CoHfN$_2$ in P3m1 by r2SCAN → bulk elastic modulus 195 GPa
HfPo4Te in Cmcm, (010) surface, slab: large by RPBE → *OCH$_3$ adsorption energy ΔE from RPBE 1.38 eV
Mg$_3$Cu$_2$Be in Fd-3m by r2SCAN → mean atomic volume 15.1 Å3/atom
PdInSn in Cmce, (210) surface by r2SCAN → E$_{surf}$ 0.85 J m⁻²
V2Ge2N in P63/mmc by r2SCAN → heat of formation -0.56 eV per atom
ZnBeSnSiN$_4$ in Pc by r2SCAN → mean atomic volume 10.6 Å3/atom
Li$_4$ScHf$_2$N$_5$ in P2$_1$/c, neutral Va$_\text{N}$, N-rich by r2SCAN → E$_f$ 4.40 eV
YIr$_3$Si$_2$ in P6/mmm by a learned potential, on a structure that the potential relaxed and DFT didn't → MLIP-relaxed volume (no DFT relaxation) 15.90 Å3/atom, MLFF formation energy E$_{form}$ of the MLFF-optimised structure without DFT re-optimisation -0.929 eV per atom, energy relative to competing phases from a machine-learning potential, on a geometry optimized with the potential but not with DFT 70 meV per atom
ZrWTeO$_8$ in C2 by DD-r²SCANH with spin-orbit coupling → difference between the lowest direct and fundamental band gaps (E$_{dir}$ − E$_g$) in DD-r2SCANH 0.16 eV
GeSi$_{11}$C$_{12}$ in Pm by r²SCAN+rVV10 → heat of formation -0.26 eV per atom
CdIn2SiP4 in I-42m, (103) surface by r²SCAN+rVV10 → E$_{surf}$ 1.00 J m⁻²
Mg$_2$ZnBeTe$_4$ in Pmn2$_1$ by a search for surface states (r²SCAN+rVV10) (remark: may differ on a face or cut of like energy) → calculated combined extension of occupied and unoccupied surface states into the gap 0.12 eV, calculated band gap narrowing due to occupied surface states 0.06 eV, calculated intrusion of empty surface bands into the bulk gap 0.05 eV
K$_5$Bi$_4$InSe$_2$S$_8$ in R-3m by a fit to the RPA's screening (on r²SCAN's bands) → screening wave vector 1.19 Å⁻¹
Cu2Zn3Ga2 in Ibam by r2SCAN → density 7.81 g/cm^3, formation energy with respect to competing phases 88 meV per atom, cohesive energy per atom 2.56 eV per atom, density of states at the Fermi level 0.22 per eV per atom
Sr$_4$Au$_7$ in P2/m by r²SCAN+rVV10 → elastic shear modulus 20 GPa, Young's modulus E 53 GPa
yavapaiite-type BaZr(PO$_4$)$_2$ by r2SCAN → bulk elastic modulus 61 GPa
β-arsenic telluride by HSE06 → calculated minimum direct band gap 0.41 eV; vs experiment: As2Te3 (monoclinic, C2/m): band gap = 1.0 eV (0 K)
ZnGa$_2$SnAs$_4$ in I-4 by HSE06 → calculated minimum direct band gap 0.95 eV
CaFe4Pt2 in P42/mnm by r2SCAN → density 9.59 g/cm^3, formation energy with respect to competing phases 132 meV per atom, cohesive energy per atom 4.89 eV per atom, density of states at the Fermi level 0.57 per eV per atom
Sc2Fe3Co in P-43m by r2SCAN → calculated bandgap 0.00 eV
CuP$_{15}$ in P2$_1$/c by HSEsol → calculated minimum direct band gap 1.85 eV, density 2.54 g/cm^3, formation energy with respect to competing phases 14 meV per atom
Mg$_6$Ir$_2$O$_9$ in P-31m by r2SCAN → density 6.59 g/cm^3, formation energy with respect to competing phases 161 meV per atom, cohesive energy per atom 5.13 eV per atom
Ru$_8$Al$_3$Ge$_4$Si$_3$ in P4mm, (001) facet by r2SCAN → E$_{surf}$ 1.39 J m⁻²
ScZr$_3$C$_4$ in I4/mmm, (001) facet by r2SCAN (remark: on the ScZrC2 side of (001), N next to Zr, H to C) → adsorption energy ΔE$_{ads}$ of NH$_3$ dissociated into neighboring fragments, calculated with r2SCAN -0.58 eV
CsNb$_{16}$V$_9$Cr$_{12}$Si$_6$Te$_2$ in P-6m2 by r2SCAN → magnetization M 0.00 μB/atom
NbSi$_2$ (niobium disilicide) in Cmcm by r2SCAN → heat of formation -0.40 eV per atom; vs experiment: NbSi2 (P6222): formation enthalpy = -32.1 kcal/mol (298 K)
TiFeSb in Pnma, (201) facet by r2SCAN → E$_{surf}$ 1.13 J m⁻²
Na$_6$SrBr$_8$ in Fm-3m by r²SCAN+rVV10 → bulk elastic modulus 20 GPa
Sr$_7$Ga$_2$Te$_8$ in R-3m by r2SCAN → bulk elastic modulus 29 GPa
Mg$_2$Ga$_3$IrO$_8$ in R-3m by r2SCAN → mean atomic volume 10.7 Å3/atom
SrNdGaO$_4$ in P2$_1$/c by HSE06 (remark: 4f levels left out) → calculated minimum direct band gap 5.43 eV, calculated energy gap including spin-orbit interaction 5.42 eV
ScB2C in P42/mbc by r2SCAN → density 3.50 g/cm^3, formation energy with respect to competing phases 27 meV per atom, cohesive energy per atom 6.64 eV per atom, density of states at the Fermi level 0.12 per eV per atom